r²SCAN+rVV10 with HSE06 band edges gives a film of cubic Ag$_{2}$MoO$_{4}$(110) on cubic CdTe(110) a valence offset (film less substrate) of -1.03 eV and a conduction offset (film less substrate) of 1.17 eV.
r²SCAN+rVV10 with HSE06 band edges gives a film of TiO$_{2}$(110) (P4$_{2}$/mnm) on tetragonal GeO$_{2}$(110), lattice match 2 a valence offset (film less substrate) of 0.0827 eV and a conduction offset (film less substrate) of -0.292 eV.
r²SCAN+rVV10 with HSE06 band edges predicts that a film of tetragonal Ag$_{2}$ZnSnS$_{4}$(001) on tetragonal BaTiO$_{3}$(100) has a valence offset (film less substrate) of 1.56 eV and a conduction offset (film less substrate) of -0.402 eV.
r²SCAN+rVV10 with HSE06 band edges predicts that a film of rhombohedral Sb$_{2}$Te$_{3}$(0001) on cubic HfO$_{2}$(111) has a valence offset (film less substrate) of 3.18 eV and a conduction offset (film less substrate) of -2.04 eV.